Zn(acac)2 on hydroxyl-terminated α-Al2O3(0001) with 15.3 nm⁻² bridging OH, molecularly adsorbed at 0.73 per nm² by rev-vdW-DF2//r2SCAN+rVV10 (remark: not checked against measurements) => adsorption energy (negative if bound) -1.75 eV
Si-I, (In_Si–Al_Si) defect complex, most stable geometry for each charge state by r2SCAN meta-GGA => relaxation volume in charge state 0 17.0 Å^3, dE_f/dε for biaxial strain in the (001) plane, tension positive, q = 0 -130 meV/%, lowest slope of formation energy vs. tensile strain among defect orientations, uniaxial stress along [110], charge 0 -113 meV/%, strain sensitivity of the defect formation energy under [110] uniaxial tensile stress, signed maximum over orientations (q = 0) -9 meV/%
ZrO2:Y (Pca2₁, 6.25% cation-site substitution, 1.56% of O sites vacant for charge balance), (111) film, -1% biaxial strain, Zr30Y2O63 SQS cell, homogeneous polarization switching via Pbcm with O crossing the cation planes by r2SCAN+rVV10 => mean distance moved by the anions relative to the cations 0.705 Å, path-averaged Z* per anion -2.01 e
a-In–Ga–Zn–O with cation ratio In:Ga:Zn = 1:3:6, Zn atom (bonded to 4 O; 3.79 Å from the defect) at an O vacancy (charge 0; the missing O was bonded to 1 Ga and 2 Zn; nearest metals Ga at 1.5 Å, Zn at 1.6 Å, Zn at 2.6 Å, Ga at 2.9 Å and Zn at 3.7 Å) by HSE06 on r2SCAN geometries (remark: such values missed their lab check; a learned potential made the glass; includes a lasting rearrangement of the glass; the sign means little, as η is near 1) => C_Q(⁶⁷Zn) -39.4 MHz
acetic acid adsorbed on α-cristobalite SiO2(101) with 4.9 single silanols per nm², molecularly adsorbed at 0.61 per nm² by r2SCAN+rVV10 (remark: this method missed its lab check) => adsorption energy (negative if bound) -0.91 eV
Magnéli phase V5O9 by r2SCAN+rVV10//rev-vdW-DF2 (remark: not checked against measurements; open d shells are described poorly without a U) => free energy of formation at 200 °C from solid vanadium and O2 gas at 1 bar, with harmonic phonons -2.428 eV per atom, free energy of formation at 300 °C from solid vanadium and O2 gas at 1 bar, with harmonic phonons -2.367 eV per atom, free energy of formation at 400 °C from solid vanadium and O2 gas at 1 bar, with harmonic phonons -2.308 eV per atom
(001) facet of SnF4, reaction SnCl* + 3 F* → Sn vacancy + SnF3Cl(g) at a top Sn atom (originally bonded to 6 F), surface unit cell of 1.65 nm² by RPBE//r2SCAN+rVV10 (remark: not checked against measurements) => E_des(etch product) 1.27 eV
Cl on O's site in amorphous In-Zn oxide (In:Zn = 2:1) by HSE06 hybrid DFT (remark: a learned potential made the glass; not checked against measurements; some sites trap no further electrons; some of its traps are shallow in r2SCAN, and may ionise in a larger cell) => transition energy E(+1/-1), standard deviation over sites 0.43 eV